{"compound": "Mn2IrN", "space_group": "P-6m2", "method": "HSEsol", "theoretical band gap Eg [eV]": 0.00}
{"compound": "NaLi2Au3C6", "space_group": "R32", "method": "TASK", "directional harmonic mean hole mass ⟨1/mh*⟩⁻¹ [m_e]": 0.915}
{"compound": "AlNiSc2", "space_group": "P4/mmm", "system": "(110) surface, 11.3 Å thick film", "method": "HSEsol", "theoretical band gap Eg [eV]": 0.00}
{"compound": "ZrHf2S4Se2", "space_group": "Cm", "method": "rVV10", "formation energy from the elements [eV per atom]": -1.56}
{"compound": "Au4PtSc5", "space_group": "P4/mmm", "system": "(110) surface, 9.4 Å thick film", "method": "r²SCAN+SOC", "remark": "doubtful", "density of states N(E) averaged over approximately EF ± 0.2 eV [states/eV per atom]": 0.718}
{"compound": "ZrCaN2", "space_group": "R-3m", "system": "neutral H in an interstitial position (H(i)), 28-atom cell, chemical potentials of the pure elements", "method": "LDA", "remark": "doubtful: it includes the strain energy of another functional's geometry", "ΔEf [eV]": 0.19}
{"compound": "WTa2O6", "space_group": "P42/mnm", "system": "(001) surface, 12.7 Å thick film", "method": "r²SCAN", "density of states N(E) averaged over approximately EF ± 0.2 eV [states/eV per atom]": 0.441}
{"compound": "GeSiC", "space_group": "Cm", "system": "P substituting for C (P(C)) (site 1 of 2), substitution level 1/12", "method": "optPBE-vdW", "remark": "doubtful: it includes the strain energy of another functional's geometry", "substitution energy E_sub [eV]": -0.15}